Calculated properties

Ga2AlAs2Sb in Pm, neutral As vacancy defect (site 4 of 4), 24-atom cell by mBJ (remark: doubtful) => total magnetic moment per cell 0.363 μB, maximum local spin moment 0.026 μB
V18CuNi2P3 in P3 by r2SCAN meta-GGA => ρ 6.639 g/cm3, average nearest-neighbor distance 2.360 angstrom, lattice parameter along the a axis 6.554 angstrom, unit-cell parameter c 8.007 angstrom, mean interatomic distance between nickel and its 12 nearest neighbouring atoms 2.602 angstrom, mean interatomic distance between copper and its 12 nearest neighbouring atoms 2.647 angstrom
AgZn2AlSe4 in Pm by GGA-PBEsol (remark: doubtful: the gap is so narrow that the bands may be crossed or inverted) => calculated Eg 0.07 eV
(101)-oriented Au5Zn4Ge surface in P4/mmm, 6.3 Å film by r2SCAN meta-GGA => work function φ 4.61 eV